Simulation summary

PET-OMat-S (machine-learned potential) predicts that hexagonal Ta2WCN2 in P-6m2, No. 187 has a shear modulus (Hill average) of 192.5 GPa, a Young's modulus (Hill average) of 484.1 GPa, an elastic constant C11 of 598.1 GPa, an elastic constant C12 of 189.2 GPa, an elastic constant C13 of 190.8 GPa and an elastic constant C33 of 663.9 GPa.
SevenNet-0 (machine-learned potential) gives Ga2AlAs2Sb in P3m1 a shear modulus (Hill average) of 22.22 GPa, a Young's modulus (Hill average) of 58.47 GPa, an elastic constant C11 of 85.12 GPa, an elastic constant C12 of 38.01 GPa, an elastic constant C13 of 34.01 GPa and an elastic constant C33 of 93.33 GPa.
SevenNet-0 (machine-learned potential) gives monoclinic NaHMn2O5 in Cm, No. 8 (remark: not the ground state) a shear modulus (Hill average) of 18.09 GPa, a Young's modulus (Hill average) of 48.39 GPa, a Poisson's ratio (Hill average) of 0.338, a longitudinal speed of sound in a polycrystal of 4.666 km/s, a transverse speed of sound in a polycrystal of 2.311 km/s and an elastic Debye temperature of 340.6 K.
PET-MAD-S 1.6 (machine-learned potential) gives hexagonal MgZnGeSb2 in P-6m2, No. 187 a shear modulus (Hill average) of 8.76 GPa, a Young's modulus (Hill average) of 24.46 GPa, an elastic constant C11 of 70.28 GPa, an elastic constant C12 of 36.68 GPa, an elastic constant C13 of 23.23 GPa and an elastic constant C33 of 54.84 GPa.
PET-OMat-S (machine-learned potential) gives HfMoN2 in P-6 a shear modulus (Hill average) of 134.3 GPa, a Young's modulus (Hill average) of 346.3 GPa, an elastic constant C11 of 430.4 GPa, an elastic constant C12 of 221.5 GPa, an elastic constant C13 of 154.7 GPa and an elastic constant C33 of 543.2 GPa.
Measurements on Sn3N4 (γ, spinel, Fd-3m) find a shear modulus of 64 GPa (nanoindentation). PET-MAD-S 1.6+D3(BJ) (machine-learned potential) gives trigonal Sn3N4 in P31c, No. 159 a shear modulus (Hill average) of 45.99 GPa, a Young's modulus (Hill average) of 122.2 GPa, an elastic constant C11 of 184.5 GPa, an elastic constant C12 of 90.33 GPa, an elastic constant C13 of 83.00 GPa and an elastic constant C33 of 185.8 GPa.
PET-MAD-S 1.6 (machine-learned potential) predicts that trigonal YIn2N3 in P-3m1, No. 164 has a shear modulus (Hill average) of 95.76 GPa, a Young's modulus (Hill average) of 241.2 GPa, an elastic constant C11 of 322.3 GPa, an elastic constant C12 of 103.9 GPa, an elastic constant C13 of 82.72 GPa and an elastic constant C33 of 322.2 GPa.
GGA-PBEsol gives rhombohedral YTlO3 in R32, No. 155 a shear modulus (Hill average) of 41.34 GPa, a Young's modulus (Hill average) of 112.7 GPa, an elastic constant C11 of 220.5 GPa, an elastic constant C12 of 129.2 GPa and an elastic constant C13 of 100.1 GPa.